DFT results

trigonal ZrAsBr (P3m1), two-dimensional crystal, 2L / PBE+D3(BJ) (remark: doubtful) / electron affinity (EA) 5.03 eV